DFT results

- Sr3TiAl2O9 [P-3m1], +1% (0001) biaxial strain: GGA-PBEsol D(E) averaged from about 0.4 eV below to about 0.4 eV above EF 0.567 states/eV per atom, ΔE vs. the undeformed cell 2.339 meV/atom, average of the two in-plane principal stresses (tension taken as positive) 3.247 GPa
- ZnInAsSe [R3m]: MVS effective mass of electrons 0.14 m_e